When 1T-PtSe2 (P-3m1) (+2.25% biaxial strain in the (0001) plane, other dimensions held) is calculated with LDA, the lowest optical phonon at the zone centre (negative if imaginary) is 157.7 cm⁻¹.

We ran MACE-MPA-0 (machine-learned potential) on VCo4Si5 (P3m1) and found that its lowest optical phonon at the zone centre (negative if imaginary) is 89.47 cm⁻¹.